When a freestanding sheet of MgSn5O6 in Pm, monoclinic (1 layer thick) is calculated with LDA (remark: doubtful: it includes the strain energy of another functional's geometry), the formation energy from the elements is -1.43 eV/atom.

When Mo3Co3Sn2Si2 in Pm, monoclinic is calculated with r2SCAN+rVV10, the formation energy from the elements is 0.00 eV/atom.